Simulation summary

tetragonal HfTiZn₂ in P4/mmm, neutral Ti on the Hf site, 32-atom cell, chemical potentials of the pure elements | SCAN+rVV10 (remark: doubtful: it includes the strain energy of another functional's geometry) | defect formation energy: 0.09 eV
rhombohedral Na₃MoO₃F₃ in R3, neutral Na vacancy defect (site 2 of 3), 30-atom cell, chemical potentials of the pure elements | PBEsol | defect formation energy: 5.54 eV
monoclinic SrCuMnSe₃ in P2₁/m, neutral Mn on the Cu site, 24-atom cell, chemical potentials of the pure elements | r2SCAN | defect formation energy: -1.12 eV
CaPd6As4 in P-6m2, neutral Pd vacancy (11-fold site), 33-atom cell, from the pure elements | PBEsol | defect formation energy: 0.95 eV
trigonal VW₂TaS₈ in P3m1, neutral S vacancy defect (site 2 of 8), 36-atom cell, chemical potentials of the pure elements | MS-B86bl (remark: doubtful: it includes the strain energy of another functional's geometry) | defect formation energy: 0.87 eV
tetragonal Hf₂PdNi₃Al₂ in P4̄m2, neutral Al on the Hf site, 32-atom cell, chemical potentials of the pure elements | PET-OMat-S (machine-learned potential) | defect formation energy: 0.47 eV
trigonal Hf₂TiSe₃Te₃ in P3m1, neutral Te vacancy defect (site 3 of 3), 36-atom cell, chemical potentials of the pure elements | rVV10 | defect formation energy: 2.44 eV
Cd2ZnTe3 in P1, neutral Zn vacancy, 36-atom cell, from the pure elements | vdW-DF3-opt1 (remark: doubtful: it includes the strain energy of another functional's geometry) | defect formation energy: 2.21 eV
rhombohedral B₄P₂AsSb in R3m, neutral Sb vacancy defect, 72-atom cell, chemical potentials of the pure elements | HSE06 (remark: doubtful: it includes the strain energy of another functional's geometry) | defect formation energy: 3.46 eV
tetragonal Nb₃Rh in P4/mmm, neutral Nb on the Rh site, in the niobium-rich limit, using a cell of 32 atoms | r2SCAN | defect formation energy: -0.51 eV
tetragonal La₂RhAu₃Zn₄ in P4̄m2, neutral Zn vacancy defect (site 1 of 3), 30-atom cell, chemical potentials of the pure elements | PBEsol | defect formation energy: 1.04 eV
monoclinic Ga₃PAs₂ in Pm, neutral As vacancy defect (site 3 of 4), 24-atom cell, chemical potentials of the pure elements | PBEsol | defect formation energy: 2.91 eV
tetragonal Y₃Cu₂Al in P4/mmm, neutral Y vacancy defect (14-fold site), 24-atom cell, chemical potentials of the pure elements | PBEsol | defect formation energy: 1.80 eV
tetragonal SrPdZnGe₂ in I4̄m2, neutral interstitial He atom, 25-atom cell, chemical potentials of the pure elements | MS-PBEl (remark: doubtful: it includes the strain energy of another functional's geometry) | defect formation energy: 1.81 eV
monoclinic Hf₃CuZn₈ in Cm, neutral interstitial N atom, 36-atom cell, chemical potentials of the pure elements | PBEsol | defect formation energy: -0.98 eV
triclinic Mo₂NiAl₉ in P1, neutral Al vacancy defect (site 1 of 5), 36-atom cell, chemical potentials of the pure elements | HSE06 (remark: doubtful: it includes the strain energy of another functional's geometry) | defect formation energy: 1.38 eV
orthorhombic SrCO₃ in Imm2, neutral O vacancy defect (3-fold site), 30-atom cell, chemical potentials of the pure elements | r2SCAN+D4 | defect formation energy: 4.83 eV
monoclinic In₅AlAs₆ in Pm, neutral interstitial As, 24-atom cell, chemical potentials of the pure elements | PET-OMAD-S+D3(BJ) (machine-learned potential) | defect formation energy: 2.48 eV
tetragonal La₈Sb₅Te in I4̄, neutral La vacancy defect (site 1 of 2), 28-atom cell, chemical potentials of the pure elements | PBEsol | defect formation energy: 1.89 eV
CdSn3Se4 in R-3m, neutral Se vacancy (next to 3 Cd and 3 Sn), 32-atom cell, from the pure elements | r2SCAN-L (remark: doubtful: it includes the strain energy of another functional's geometry) | defect formation energy: 2.28 eV
Zn4SSe3 in Cm, neutral Zn vacancy (site 2 of 4), 32-atom cell, from the pure elements | r2SCAN+rVV10 | defect formation energy: 3.81 eV
orthorhombic TaO₂F in Imma, neutral F vacancy defect, 32-atom cell, chemical potentials of the pure elements | PBEsol | defect formation energy: 5.66 eV
tetragonal Tl₂PdCuF₆ in I4/mmm, neutral F vacancy defect, 30-atom cell, chemical potentials of the pure elements | PBEsol | defect formation energy: 2.65 eV
monoclinic KGeF₂Cl in P2₁/m, neutral interstitial K, 40-atom cell, chemical potentials of the pure elements | SCAN+rVV10 (remark: doubtful: it includes the strain energy of another functional's geometry) | defect formation energy: -0.31 eV
trigonal HfTiInN in P3̄m1, neutral N vacancy defect (next to 6 Ti), 32-atom cell, chemical potentials of the pure elements | r2SCAN+SOC (remark: doubtful: it includes the strain energy of another functional's geometry) | defect formation energy: 4.84 eV
tetragonal Ca₂PtAuN in P4/mmm, neutral Pt vacancy defect, 30-atom cell, chemical potentials of the pure elements | PBEsol | defect formation energy: 2.08 eV
rhombohedral MgCd₃SeTe₃ in R3m, neutral Te vacancy defect (site 3 of 3), 32-atom cell, chemical potentials of the pure elements | MACE-MPA-0+D3(BJ) (machine-learned potential) | defect formation energy: 2.23 eV
rhombohedral TiSn₃S₇Se in R3m, neutral S vacancy defect (site 2 of 3), 24-atom cell, chemical potentials of the pure elements | PBEsol | defect formation energy: 1.01 eV
tetragonal BaZrIr in P4/nmm, neutral interstitial Zr, 24-atom cell, chemical potentials of the pure elements | SOGGA (remark: doubtful: it includes the strain energy of another functional's geometry) | defect formation energy: 2.41 eV
monoclinic Ti₃VGeSi₇ in P2, neutral Ti vacancy defect (next to 2 Ge, 8 Si and 4 Ti), 36-atom cell, chemical potentials of the pure elements | HSE06 (remark: doubtful: it includes the strain energy of another functional's geometry) | defect formation energy: 4.22 eV
monoclinic AgRhF₅ in C2/c, neutral Rh vacancy defect, 28-atom cell, chemical potentials of the pure elements | HSE06 (remark: doubtful: it includes the strain energy of another functional's geometry) | defect formation energy: 6.06 eV
Ag6ZnSn2 in Immm, neutral Zn-on-Ag antisite (11-fold site), 27-atom cell, from the pure elements | r2SCAN | defect formation energy: 0.02 eV